rev-vdW-DF2//r2SCAN+rVV10 run on non-crystalline HfO₂ with 6.7 surface OH groups per square nanometer, reaction O-H* + Hf(NMe2)4 → O-Hf(NMe2)3* + HNMe2 (Hf(NMe2)4 = tetrakis(dimethylamido)hafnium) at a full inhibitor layer of 1-octanethiol (bound by OctSH + OH* → C8H17S* + H2O; 4.2 per nm²), less one molecule per cell,, simulation cell cross-section 1.19 nm² (remark: not checked against measurements; an unconfirmed saddle; one patch of a glass that a learned potential made) finished: E_TS relative to the separated reactants = 1.07 eV, surface reaction barrier starting from the adsorbed state = 1.76 eV, inhibitor-induced shift in transition-state energy (inhibited minus uninhibited surface, each at its best site) = 2.73 eV